First-principles data

DD-PBE0 on HSE06 geometries run on quartz (silica) (space group P3221), Ag dopant on a Si site, charge -2, spin 1/2, about C2 symmetry, nucleus: O with 2 Si at 1.62 to 1.65 Å, 4.43 Å from the atom with the most spin, mean of 2 alike finished: isotropic ¹⁷O hyperfine coupling a = -1.92 MHz, axial ¹⁷O hyperfine coupling b (A∥ = a + 2b) = -1.42 MHz, quadrupole coupling eQVzz/h of ¹⁷O = -4.89 MHz, net spin on the atom (in its Voronoi cell) = 0.007 electrons
PBEsol on HSE06 geometries run on monoclinic hafnium oxide, As dopant on a Hf site, charge 0, spin 1/2, about C1 symmetry, nucleus: O with 3 Hf at 2.13 to 2.23 Å and 1 As at 2.28 Å, 2.28 Å from the atom with the most spin (remark: this charge is never the stable one) finished: isotropic ¹⁷O hyperfine coupling a = -29.4 MHz, axial ¹⁷O hyperfine coupling b (A∥ = a + 2b) = -18.2 MHz, quadrupole coupling eQVzz/h of ¹⁷O = -2.27 MHz, net spin on the atom (in its Voronoi cell) = 0.122 electrons